Q: What does GGA-PBEsol give for TiMoSi (space group I41md)?
A: The atomic volume is 15.8 A^3/atom.